Computed values

When Bi3SbTe6 [R-3m] is calculated with PBE+D3(BJ), the formation energy is -0.20 eV/atom.
When Bi4Te2Se [R-3m] (+1.6% uniaxial strain along [1-100]) is calculated with PBE+D3(BJ), the volume per atom is 32.6 Å³ per atom.
When Cs2HgBr4 [P21] (on the lattice of Cs2HgI4) is calculated with PBEsol (remark: doubtful), the directionally averaged hole effective mass (harmonic mean) is 1.677 m0.
Experimentally, unstrained Bi2Se3 (R-3m) has a band gap of 0.3 eV (298 K). We ran HSEsol on Bi2Se3 [Pnma] (-1.5% biaxial strain in the (010) plane) and found that its calculated band gap is 1.25 eV.
We ran rVV10 on BiPbAsI2 [P-6m2] and found that its frequency of the lowest Γ-point optical mode (negative values denote imaginary frequencies) is -39.52 cm^-1.
As measured, MgMn2O4 (phase not stated) has a saturation moment per atom of 0.029 μB (4.2 K, approximate). When MgMn2O4 [Fddd] is calculated with PBE, the net magnetic moment μ is 0.00 μ_B/atom.
We ran PBEsol on YSc2N3 [I4/mmm] (+2.4% biaxial strain in the (001) plane, other dimensions held) and found that its frequency of the lowest Γ-point optical mode (negative values denote imaginary frequencies) is 85.98 cm^-1.
When ZrAs2 [Pnma] is calculated with PBE, the calculated band gap is 0.00 eV.
We ran rSCAN on BaAlPb [P-6m2] and found that its DOS within ~0.2 eV of E_F is 0.489 states/eV per atom and its ⟨v_F⟩ is 5.826 10⁵ m/s.
We ran PBE on a free-standing 2D crystal of BiSbSeTe2 and found that its calculated band gap is 0.72 eV.
When SiC (P63mc) is measured, the bulk modulus is 230.2 GPa (6H, pressure derivative fixed at 4, XRD). When 6H-SiC [P63mc] (started as P63mc) is calculated with GFN1-xTB (tight binding), the compression modulus is 204 GPa.
We ran GW (G₀W₀@PBE) on ordered In0.5Ga0.5Se [P-6m2] and found that its calculated band gap is 1.38 eV.